Calculated properties

Ta2MnB2 [#127] | DFT-r2SCAN | magnitude of e²qQ/h at the Mn site 33.1 MHz | highest NQR transition frequency for Mn 9.92 MHz | principal component of the electric field gradient at the boron site -0.26 ×10²¹ V/m² | asymmetry parameter of the electric field gradient at B 0.31 | magnitude of e²qQ/h at the B site 0.259 MHz | highest NQR transition frequency for B 0.131 MHz
Ca2Rh3As2 [#12] | DFT-r2SCAN | magnitude of e²qQ/h at the As site 19.4 MHz | highest NQR transition frequency for As 9.80 MHz
RbKZn2Cl6 [#15] | r2SCAN+rVV10 | magnitude of e²qQ/h at the K site 1.35 MHz | highest NQR transition frequency for K 0.767 MHz | principal component of the electric field gradient at the zinc site 6.44 ×10²¹ V/m² | asymmetry parameter of the electric field gradient at Zn 0.11 | magnitude of e²qQ/h at the Zn site 19.0 MHz | highest NQR transition frequency for Zn 5.69 MHz
SrIr4B4 [#86] | DFT-r2SCAN | magnitude of e²qQ/h at the B site 1.41 MHz | highest NQR transition frequency for B 0.758 MHz
C26H20N2O2S4 [#2] | r2SCAN+rVV10 | magnitude of e²qQ/h at the N site 2.99 MHz | highest NQR transition frequency for N 2.35 MHz
C18H32Cl2N12O4Zn [#2] | r2SCAN+rVV10 | magnitude of e²qQ/h at the Cl site 3.65 MHz | highest NQR transition frequency for Cl 1.84 MHz
pyrope (Mg3Al2Si3O12) | DFT-r2SCAN | magnitude of e²qQ/h at the O site 3.49 MHz | highest NQR transition frequency for O 1.02 MHz
Ca2LaSi4 [#71] | DFT-r2SCAN | magnitude of e²qQ/h at the La site 22.8 MHz | highest NQR transition frequency for La 4.75 MHz
MoNiP2 [#194] | DFT-r2SCAN | magnitude of e²qQ/h at the Ni site 7.87 MHz | highest NQR transition frequency for Ni 3.94 MHz | principal component of the electric field gradient at the phosphorus site 1.21 ×10²¹ V/m² | asymmetry parameter of the electric field gradient at P 0.00
Au5Ga2Al2 [P-1] | DFT-r2SCAN | magnitude of e²qQ/h at the Al site 7.92 MHz | highest NQR transition frequency for Al 2.30 MHz
Ca3B2N4 [#71] | DFT-r2SCAN | magnitude of e²qQ/h at the N site 0.854 MHz | highest NQR transition frequency for N 0.729 MHz
Rb3Mn2Br5Cl2 [I4/mmm] | r2SCAN+U+rVV10 | magnitude of e²qQ/h at the Cl site 11.7 MHz | highest NQR transition frequency for Cl 5.85 MHz